DFT results

Formula	Space group	System	Method	Remark	Result
BaGaH5	F-43m, No. 216	-	HSE06	-	lowest zone-centre optic mode frequency (negative when imaginary) 109.0 1/cm
ordered Zr0.5Ti0.5As	P-6m2, No. 187	-	PET-OMat-S (machine-learned potential)	-	lowest zone-centre optic mode frequency (negative when imaginary) 97.40 1/cm
In4GeS3	I4/mmm, No. 139	-	r2SCAN	-	lowest zone-centre optic mode frequency (negative when imaginary) 52.69 1/cm
NbRh3	Pm-3m	-3% biaxial strain in the (110) plane	r2SCAN	-	lowest zone-centre optic mode frequency (negative when imaginary) 135.8 1/cm
wolframite-type gallium tantalate	-	(001)-plane biaxial strain: +2.4%, cell clamped out of plane	B3LYP	-	lowest zone-centre optic mode frequency (negative when imaginary) 100.6 1/cm
Zr2AlN	R-3m, No. 166	same cell size and shape as Zr2InN	r2SCAN	-	lowest zone-centre optic mode frequency (negative when imaginary) 123.1 1/cm
HfNbRu2N4	P3m1	-	SevenNet-l3i5 (machine-learned potential)	-	lowest zone-centre optic mode frequency (negative when imaginary) -254.8 1/cm
Ta3Cu2Al3	P3m1, No. 156	-	EAM (force field)	-	lowest zone-centre optic mode frequency (negative when imaginary) 45.39 1/cm
EuIrCuZn	R3m, No. 160	-	MACE-MPA-0 (machine-learned potential)	-	lowest zone-centre optic mode frequency (negative when imaginary) 64.49 1/cm
RhPdZnAl	P4mm, No. 99	under 3 GPa	N12	-	lowest zone-centre optic mode frequency (negative when imaginary) 123.7 1/cm
alpha-arsenic telluride	-	biaxial ε_∥ = -1%, (001) plane	PET-MAD-S 1.6+D3(BJ) (machine-learned potential)	-	lowest zone-centre optic mode frequency (negative when imaginary) 36.67 1/cm
In4NSbPAs	Cm	+1.5% uniaxial strain along [010], other dimensions held	r2SCAN	-	lowest zone-centre optic mode frequency (negative when imaginary) 42.12 1/cm
Ca2YS3	P-3m1, No. 164	uniaxial strain ∥ [0001]: -1.5%	PBEsol	-	lowest zone-centre optic mode frequency (negative when imaginary) 123.9 1/cm
LaVO4 (lanthanum vanadate)	I4_1/a, No. 88	under 1.5 GPa	PBEsol	-	lowest zone-centre optic mode frequency (negative when imaginary) 104.4 1/cm; mean clamped-ion dielectric constant 4.987; orientationally averaged refractive index in the long-wavelength limit 2.233; linear birefringence (e-ray index minus o-ray index) -0.066
Cd4ZnS4Se	R3m	-	PET-MAD-S 1.6 (machine-learned potential)	-	lowest zone-centre optic mode frequency (negative when imaginary) 27.50 1/cm; average lattice thermal conductivity at 300 K 8.388 W/m-K; in-plane (⊥ c) lattice thermal conductivity at 300 K 8.977 W/m-K; average lattice thermal conductivity of the isotopically pure crystal at 300 K 8.703 W/m-K
V5Fe	P4/mmm, No. 123	-	HSE12s	-	lowest zone-centre optic mode frequency (negative when imaginary) 79.33 1/cm
CsCl-type rhodium aluminide	-	biaxial ε_∥ = -1%, (111) plane	HSE06	-	lowest zone-centre optic mode frequency (negative when imaginary) 275.2 1/cm
CsNaPH	P3m1, No. 156	under 3 GPa	PBEsol+D4	-	lowest zone-centre optic mode frequency (negative when imaginary) 113.5 1/cm; mean clamped-ion dielectric constant 5.291; orientationally averaged refractive index in the long-wavelength limit 2.300; linear birefringence (e-ray index minus o-ray index) 0.004
HfSn2Te6	P-3m1, No. 164	-	vdW-DF3-opt2	-	lowest zone-centre optic mode frequency (negative when imaginary) 14.03 1/cm
MnPd2Pb	Fm-3m, No. 225	biaxial ε_∥ = +1.2%, (001) plane	PET-OMat-S (machine-learned potential)	-	lowest zone-centre optic mode frequency (negative when imaginary) 85.76 1/cm
TiNbMoAl	P4mm, No. 99	-	r2SCAN	-	lowest zone-centre optic mode frequency (negative when imaginary) 156.8 1/cm
Ag2AlSn	P4/mmm, No. 123	-	PBEsol	-	lowest zone-centre optic mode frequency (negative when imaginary) 54.67 1/cm
NbNiAg	P6_3/mmc, No. 194	-	r2SCAN	-	lowest zone-centre optic mode frequency (negative when imaginary) 35.24 1/cm
Al2B3N5	Imm2	at 3 GPa	PBEsol	-	lowest zone-centre optic mode frequency (negative when imaginary) 245.3 1/cm; average lattice thermal conductivity at 300 K 112.1 W/m-K; average lattice thermal conductivity of the isotopically pure crystal at 300 K 116.4 W/m-K
F (fluorine)	Cmce, No. 64	-	rVV10	doubtful: it relaxed to a cell whose proportions differ from the given one's by over 8%	lowest zone-centre optic mode frequency (negative when imaginary) 41.67 1/cm
Sr2MgAlIn2	Cm, No. 8	uniaxial strain ∥ [010]: +0.75%	PET-OMAD-S (machine-learned potential)	-	lowest zone-centre optic mode frequency (negative when imaginary) 80.34 1/cm
ordered Zn0.25Cd0.75S0.75Se0.25	P3m1, No. 156	under 1 GPa	r2SCAN	-	lowest zone-centre optic mode frequency (negative when imaginary) 31.25 1/cm
YPSe4	P-1, No. 2	-	LDA	-	lowest zone-centre optic mode frequency (negative when imaginary) 50.94 1/cm
zircon-type LuVO4	I41/amd	-	r2SCAN	-	lowest zone-centre optic mode frequency (negative when imaginary) 96.91 1/cm; mean clamped-ion dielectric constant 4.143; orientationally averaged refractive index in the long-wavelength limit 2.035; linear birefringence (e-ray index minus o-ray index) 0.179
La4N2S3	C2/c	-	PBEsol	-	lowest zone-centre optic mode frequency (negative when imaginary) 71.57 1/cm
CsCaP	P4/nmm	-1% biaxial strain in the (001) plane	r2SCAN+D4	-	lowest zone-centre optic mode frequency (negative when imaginary) 52.09 1/cm; mean clamped-ion dielectric constant 5.252; orientationally averaged refractive index in the long-wavelength limit 2.292; linear birefringence (e-ray index minus o-ray index) -0.032
Zr2CAs	R3m, No. 160	-	PET-MAD-S 1.6 (machine-learned potential)	-	lowest zone-centre optic mode frequency (negative when imaginary) 164.8 1/cm